Calculated properties

HSE06 (relaxed in HSE06) gives one added water molecule (whole or as two hydroxyls) in amorphous In-Ga-Zn oxide (In:Ga:Zn = 4:1:1) (at a site beside a void where it rests at charge 0 as two hydroxyls, with O bonded to In at 2.06 Å, In at 2.18 Å, and O bonded to Zn at 1.98 Å, In at 2.10 Å) (remark: a learned potential made the glass; not checked against measurements, and a related check on crystals missed; one site in one model; includes a lasting rearrangement of the glass) a dissociation energy ΔE_diss (intact molecule → two hydroxyls) of -1.23 eV.

PBE0-D3(BJ)//ωB97X-D3(BJ) predicts that the gas-phase ion-pair formation e⁻ + TiCl3(OEt) → TiCl2(OEt)⁺ + Cl⁻ + e⁻ (remark: not checked against measurements) has a thermodynamic energy threshold E_thr at 0 K of 8.48 eV.

rev-vdW-DF2 gives O3 on (111)-oriented iridium with a preadsorbed MeCp density of 1.9 × 10¹⁴ cm⁻² (surface cell area 1.61 nm²) (remark: includes a transfer of charge that depends on the cell, and is probably overstated; an adsorbed state may be short-lived; only a state on top of the layer, and a chemisorbed one may have been missed; it may split as it lands) a r_max(O–O), adsorbate-internal bonds of 1.33 Å.

DLPNO-CCSD(T)/CBS//B3LYP-D4 plus ωB97M-V/SMD solvation gives the splitting of the Si–Si linkage in Si(OH)3-SiH3 (a molecular model of silicon) by the combined action of two HF in water (associative reaction path, 1 M etchant as a preformed complex, 3 added explicit waters) (remark: this method missed its lab check) a Gibbs free energy of the reactant complex relative to the separated reactants at 25 °C of 31.5 kJ mol⁻¹, a G(TS1) − G(separated reactants) for Si–F formation at 25 °C of 69.0 kJ mol⁻¹, a Gibbs energy of the addition intermediate at 25 °C measured from the isolated reactants of 42.1 kJ mol⁻¹, a free-energy change at 25 °C on going from the separated reactants to the second transition state (in which Si–Si breaks and H is transferred) of 88.3 kJ mol⁻¹ and a free energy of the product complex with respect to the isolated reactants at 25 °C of -110.3 kJ mol⁻¹.